DFT results

crystal; space group; method; mean atomic volume [A^3/atom]
CaNb4VO12; P1; r2SCAN+U; 13
Zr3Cu4Si4; Immm, No. 71; r²SCAN; 15